DFT results

GaPdRhNi in F-43m, #216
functional: RPA@PBEsol
remark: doubtful: it includes the strain energy of another functional's geometry
energy of formation: -0.42 eV per atom

VNa2CsSe4 in I-42m, #121
functional: rSCAN
hole mass (harmonic mean over directions): 1.188 m_e